Calculated properties

diamond cubic Si (Fd-3m), Au on Si's site next to Se on Si's site, charge +1, spin 1, about C3v symmetry, nucleus: Si with 4 Si at 2.33 to 2.36 Å, 3.74 Å from the atom with the most spin, mean of 3 alike; HSE06 (remark: the ground state is unsure); net spin on the atom (in its Voronoi cell) 0.007 electrons; net s spin on the atom (in its PAW sphere) -0.001 electrons; net p spin on the atom (in its PAW sphere) -0.001 electrons; net d spin on the atom (in its PAW sphere) 0.002 electrons
hafnon (HfSiO4), F_{O}-Al_{Si} pair, charge -1, spin 1/2, about Cs symmetry, nucleus: F with 1 Al at 1.74 Å and 2 Hf at 2.23 to 2.35 Å, part of the defect, 2.23 Å from the atom with the most spin; PBEsol on HSE06 geometries (remark: this charge is never the stable one); net spin on the atom (in its Voronoi cell) 0.031 electrons
monoclinic HfO2, Zr_{Hf}-Ti_{Hf} pair, charge -2, spin 1, about C1 symmetry, nucleus: Hf with 7 O at 2.05 to 2.25 Å, 4.02 Å from the atom with the most spin; DD-PBE0 on HSE06 geometries; net spin on the atom (in its Voronoi cell) 0.004 electrons
4H-SiC (P63mc), Ru on Si's site, 4H polytype, charge +1, spin 1/2, on the hexagonal site of Si, about C1 symmetry, nucleus: Si with 4 C at 1.88 to 1.91 Å, 3.1 Å from the atom with the most spin; DD-PBE0 on HSE06 geometries (remark: sensitive to the k-mesh); net spin on the atom (in its Voronoi cell) 0.019 electrons
zinc-blende GaP, Pt_{Ga}, charge +1, spin 1, about Cs symmetry, nucleus: P with 1 Pt at 2.34 Å and 3 Ga at 2.38 to 2.39 Å, 2.34 Å from the atom with the most spin; PBEsol on HSE06 geometries (remark: the ground state is unsure); net spin on the atom (in its Voronoi cell) 0.242 electrons
hexagonal La2O3, Zr_{La}-F_{O} pair, charge -1, spin 1/2, on the O site with 6 La at a mean 2.73 Å, about C1 symmetry, nucleus: La with 6 O at 2.35 to 2.93 Å and 1 F at 2.77 Å, with the most spin; r²SCAN on HSE06 geometries (remark: the cell is far too small for this state); net spin on the atom (in its Voronoi cell) 0.117 electrons
zinc-blende GaAs, Ga_{As}-B_{Ga} pair, charge -1, spin 1/2, about Cs symmetry, nucleus: Ga with 1 B at 2.12 Å and 3 Ga at 2.43 to 2.54 Å, part of the defect and with the most spin; DD-PBE0 on HSE06 geometries; net spin on the atom (in its Voronoi cell) 0.200 electrons
α-Al2O3 (R-3c), Si on Al's site next to Zr on Al's site, charge -1, spin 1/2, about C1 symmetry, nucleus: Zr with 6 O at 2.10 to 2.23 Å, part of the defect and with the most spin; PBEsol on HSE06 geometries (remark: this charge is never the stable one); net spin on the atom (in its Voronoi cell) 0.538 electrons
ordered Hf0.5Zr0.5O2 (Pc, #7), N_{O}-F_{O} pair, polar orthorhombic phase, Hf and Zr in alternate (001) planes, charge +1, spin 1/2, on the O site with 1 Hf and 2 Zr at a mean 2.11 Å and the O site with 2 Hf and 1 Zr at a mean 2.11 Å, about C1 symmetry, nucleus: Hf with 5 O at 2.04 to 2.20 Å, 1 N at 2.17 Å and 1 F at 2.31 Å, 2.17 Å from the atom with the most spin; PBEsol on HSE06 geometries (remark: this charge is never the stable one); net spin on the atom (in its Voronoi cell) -0.006 electrons
B4 ZnO, N_{O}-Ag_{Zn} pair, charge +1, spin 1/2, about Cs symmetry, nucleus: Ag with 1 N at 2.12 Å, 2 O at 2.32 to 2.33 Å and 1 Zn at 2.71 Å, part of the defect, 2.12 Å from the atom with the most spin; PBEsol on HSE06 geometries (remark: this charge is never the stable one; the ground state is unsure); net spin on the atom (in its Voronoi cell) 0.020 electrons
Si2N2O (Cmc2_1, #36), vanadium on the Si site, charge 0, spin 1/2, about C1 symmetry, nucleus: Si with 1 O at 1.62 Å and 3 N at 1.71 to 1.73 Å, 3.16 Å from the atom with the most spin; PBEsol on HSE06 geometries; net spin on the atom (in its Voronoi cell) 0.008 electrons
beta-Si3N4, Rh_{Si}, charge 0, spin 1/2, about Cs symmetry, nucleus: Si with 4 N at 1.69 to 1.74 Å, 3.13 Å from the atom with the most spin, mean of 2 alike; r²SCAN on HSE06 geometries; net spin on the atom (in its Voronoi cell) 0.010 electrons
ZrSiO4 (I4_1/amd, #141), H_{i}-La_{Zr} pair, charge -1, spin 1/2, about C1 symmetry, nucleus: O with 1 H at 0.99 Å, 1 Si at 1.68 Å, 1 Zr at 2.36 Å and 1 La at 2.57 Å, 2.36 Å from the atom with the most spin; r²SCAN on HSE06 geometries (remark: this charge is never the stable one); net spin on the atom (in its Voronoi cell) 0.025 electrons
β-Ga2O3 (C2/m), Fe on Ga's site next to Mg on Ga's site, charge +1, spin 3/2, on the Ga site with 6 O at a mean 2.00 Å and the Ga site with 6 O at a mean 2.00 Å, about C1 symmetry, nucleus: Mg with 6 O at 1.97 to 2.20 Å, part of the defect, 3.08 Å from the atom with the most spin; PBEsol on HSE06 geometries (remark: the ground state is unsure); net spin on the atom (in its Voronoi cell) 0.007 electrons
diamond (C), Be_{C}-Al_{C} pair, charge 0, spin 1/2, about Cs symmetry, nucleus: C with 3 C at 1.50 to 1.53 Å and 1 Al at 1.87 Å, 2.78 Å from the atom with the most spin, mean of 2 alike; r²SCAN on HSE06 geometries; net spin on the atom (in its Voronoi cell) 0.071 electrons
monoclinic ZrO2, Nb_{Zr}-Mg_{Zr} pair, charge -2, spin 1/2, about C1 symmetry, nucleus: O with 1 Nb at 2.01 Å and 2 Zr at 2.09 to 2.14 Å, 2.01 Å from the atom with the most spin; r²SCAN on HSE06 geometries; net spin on the atom (in its Voronoi cell) 0.026 electrons